| formula | system | functional | remark | smallest eigenvalue of the on-site force-constant matrix of F [eV/Å²] | on-site IFC of F (intermediate axis) [eV/Å²] | largest eigenvalue of the on-site force-constant matrix of F [eV/Å²] |
|---|---|---|---|---|---|---|
| B3 AlP | F incorporated on the P sublattice, charge-neutral defect, F relaxed from the lattice site to an interstitial-like position next to a vacancy | r2SCAN | - | 2.6 | 3.4 | 11.3 |
| 3C-SiC | F incorporated on the C sublattice, defect charge of +3 | r2SCAN | rough, as a distortion around the defect is nearly unstable | 3.2 | 3.2 | 4.1 |
| rutile SnO2 | F incorporated on the O sublattice, defect charge of +1 | HSE06 | - | 3.2 | 6.4 | 11.6 |
| bixbyite In2O3 | F interstitial, defect charge of -1 | HSE06 | - | 5.0 | 11.3 | 11.3 |